Simulation summary

We ran DFT-HSE06 on C on Si's site near the interface of nitrided SiO2 on the polar faces of 4H-SiC (1.1 Å into the 4H-SiC from interface 2, the C face, (000-1), of 4H-SiC against nitrided SiO2, at a site bonded to 2 C + 2 N) (remark: one site in one model; this method missed its lab check) and found that its vertical level above valence band of 4H-SiC (charge -1 to -2) is 2.89 eV, its relaxation energy after the vertical transition (charge -1 to -2) is 0.53 eV, its vertical level above valence band of 4H-SiC (charge -2 to -1) is 1.84 eV, its relaxation energy after the vertical transition (charge -2 to -1) is 0.51 eV and its mass-weighted displacement ΔQ between the charge states (-1/-2) is 1.2 amu^½ Å.